First-principles data

VASP (PBEsol with hybrid band edges) predicts that 10^20.7 cm⁻³ Zn-doped AlSb from growth at 700 °C and anion share 0.6 has a log10 of the free hole concentration p in cm⁻³ of 19.77, an acceptor transition level relative to the VBM of 0.0335 eV and a solute supersaturation Δμ of 0.200 eV.
VASP (PBEsol with hybrid band edges) gives Ga-doped Si with a doping level of 10^20.2 cm⁻³ and a growth temperature of 1100 °C a log10 of the free hole concentration p in cm⁻³ of 20.20, an acceptor transition level relative to the VBM of 0.0431 eV and a solute supersaturation Δμ of 0.181 eV.
VASP (PBEsol with hybrid band edges) gives SnO with dopant densities of 10^19.56 cm⁻³ for Na and 10^19.4 cm⁻³ for Pb after growth at 300 °C with anion share 1 a log10 of the free hole concentration p in cm⁻³ of 19.42, a compensating charge density (log10 of the value in cm⁻³) of 14.07, a log10 concentration at the solubility limit (at./cm³) of 17.50 and a solute supersaturation Δμ of 0.379 eV.
HSE06 defect energies in mass action predicts that InSe, doped with 10^17.3 cm⁻³ Cd, grown at 650 °C with anion share 0.67 has a log10 of the free hole concentration p in cm⁻³ of 16.63, a compensating charge density (log10 of the value in cm⁻³) of 16.61, a log10 concentration at the solubility limit (at./cm³) of 17.49 and a solute supersaturation Δμ of -0.0514 eV.
VASP (PBEsol with hybrid band edges) gives CuGaSe$_2$:Be ([Be] = 10^18.8 cm⁻³, growth temperature 650 °C, anion share 1, Cu share 0.75) a log10 of the free hole concentration p in cm⁻³ of 17.71, a compensating charge density (log10 of the value in cm⁻³) of 20.23 and a solute supersaturation Δμ of -0.354 eV.
Our DFT code (r2SCAN) predicts that 10^18.7 cm⁻³ Zn-doped GaAs from growth at 800 °C and anion share 0.3 has a log10 of the free hole concentration p in cm⁻³ of 18.70, an acceptor transition level relative to the VBM of 0.0222 eV and a solute supersaturation Δμ of -0.769 eV.
HSE (33% exact exchange) defect energies in mass action predicts that MgTe grown at 600 °C with anion share 1, incorporating 48% ZnTe and 10^17.65 lithium atoms per cm³ has a log10 of the free hole concentration p in cm⁻³ of 16.74 and a compensating charge density (log10 of the value in cm⁻³) of 17.14.
Our DFT code (r2SCAN) predicts that GaP, doped with 10^16.9 cm⁻³ Mg, grown at 800 °C with anion share 0.5 has a log10 of the free hole concentration p in cm⁻³ of 16.88, an acceptor transition level relative to the VBM of 0.0392 eV and a solute supersaturation Δμ of -0.646 eV.
VASP (PBEsol with hybrid band edges) gives ZnTe, doped with 10^17.4 cm⁻³ P, grown at 930 °C with anion share 0.5 and 10^0 bar of hydrogen, annealed at 400 °C a log10 of the free hole concentration p in cm⁻³ of 17.43, an acceptor transition level relative to the VBM of 0.0447 eV, a compensating charge density (log10 of the value in cm⁻³) of 14.01 and a solute supersaturation Δμ of -0.726 eV.
VASP (PBEsol) gives 10^19.7 cm⁻³ Li-doped CdTe from growth at 1000 °C and anion share 0.9 a log10 of the free hole concentration p in cm⁻³ of 19.60, an acceptor transition level relative to the VBM of 0.0498 eV, a compensating charge density (log10 of the value in cm⁻³) of 18.66, a log10 concentration at the solubility limit (at./cm³) of 21.42 and a solute supersaturation Δμ of -0.374 eV.
VASP (PBEsol with hybrid band edges) predicts that silicon containing 10^20.25 Ga atoms/cm³ and 10^20.6 Sn atoms/cm³, heat-treated at 725 °C following growth in a 10^0 bar hydrogen ambient at 900 °C has a log10 of the free hole concentration p in cm⁻³ of 20.24, an acceptor transition level relative to the VBM of 0.0431 eV and a solute supersaturation Δμ of 0.376 eV.
VASP (PBEsol with hybrid band edges) predicts that ZnTe, doped with 10^17.5 cm⁻³ P, grown at 320 °C with anion share 0 has a log10 of the free hole concentration p in cm⁻³ of 17.42, a compensating charge density (log10 of the value in cm⁻³) of 15.08, a log10 concentration at the solubility limit (at./cm³) of 16.90 and a solute supersaturation Δμ of 0.139 eV.
VASP (PBEsol) predicts that CuAlS$_2$:Mg ([Mg] = 10^19 cm⁻³, growth temperature 400 °C, anion share 0.4, Cu share 0.1) has a log10 of the free hole concentration p in cm⁻³ of 17.78, a compensating charge density (log10 of the value in cm⁻³) of 17.84 and a solute supersaturation Δμ of 0.157 eV.
VASP (PBEsol with hybrid band edges) predicts that 10^17.65 cm⁻³ K-doped SnSe from growth at 475 °C and anion share 1 has a log10 of the free hole concentration p in cm⁻³ of 18.91, an acceptor transition level relative to the VBM of 0.00335 eV, a compensating charge density (log10 of the value in cm⁻³) of 13.72 and a solute supersaturation Δμ of -0.281 eV.
Our DFT code (r2SCAN) predicts that 10^17.5 cm⁻³ Be-doped GaSe from growth at 900 °C and anion share 0 has a log10 of the free hole concentration p in cm⁻³ of 16.53, a log10 concentration at the solubility limit (at./cm³) of 18.33 and a solute supersaturation Δμ of -0.283 eV.
HSE with 33% exact exchange predicts that CuInSe$_2$:Zn ([Zn] = 10^17.2 cm⁻³, growth temperature 600 °C, anion share 0.6, Cu share 0.8) has a log10 of the free hole concentration p in cm⁻³ of 17.84, an acceptor transition level relative to the VBM of 0.0386 eV and a solute supersaturation Δμ of -0.680 eV.